Calculated properties

PBE predicts that the bismuth aluminum ruthenium oxide Bi<sub>2</sub>AlRuO<sub>6</sub> in R3, no. 146 ((2,2) superlattice) has a volume per atom of 12.2 Å^3/atom.
PBEsol gives the cesium potassium platinum carbide CsKPtC<sub>2</sub> in P2/c, no. 13 ((2,2) superlattice) a formation energy of -0.03 eV atom⁻¹.
PBEsol+D3(BJ) gives a two-dimensional crystal of BiSbTe<sub>3</sub> (parallel bilayer, Te-on-Sb stacking) (remark: doubtful) an EA of 4.25 eV.
PET-MAD-S 1.6 (machine-learned potential) gives GeHfSiTi in Pmmm, no. 47 ((1,1) superlattice) a volume per atom of 16.6 Å^3/atom.
PBE predicts that CeLaSSeTa<sub>2</sub> in P4mm, no. 99 ((1,1) superlattice) has a formation energy of -0.69 eV atom⁻¹.
MACE-MPA-0 (machine-learned potential) predicts that the palladium platinum germanide PdPtGe<sub>2</sub> in P2<sub>1</sub>/c, no. 14 ((2,2) superlattice) has a volume per atom of 16.6 Å^3/atom.
LDA gives a two-dimensional crystal of lead mercury telluride PbHgTe<sub>2</sub> (remark: doubtful: it includes the strain energy of another functional's geometry) a formation energy of 0.00 eV atom⁻¹.
r²SCAN predicts that the Pd-Bi-Sn compound Pd<sub>2</sub>BiSn in P-6m2, no. 187 has a volume per atom of 21.3 Å^3/atom.
As measured, V3Ni (Pm-3n) has a band gap of 0 eV (A15, a metal, no gap). rSCAN gives V3Ni in Pm-3n a theoretical energy band gap of 0.00 eV.
PBE0@PBE gives Cd<sub>2</sub>O<sub>8</sub>SSe in C2/m, no. 12 ((2,2) superlattice) a theoretical energy band gap of 4.55 eV.
r²SCAN predicts that Ge<sub>4</sub>MoSi<sub>4</sub>WZr<sub>2</sub> in Pmm2, no. 25 ((1,1) superlattice) has a formation energy of -0.18 eV atom⁻¹.
r²SCAN gives CoFe<sub>2</sub>Ni<sub>2</sub>Pd<sub>2</sub>Pt in Pmmm, no. 47 ((1,1) superlattice) a theoretical energy band gap of 0.00 eV.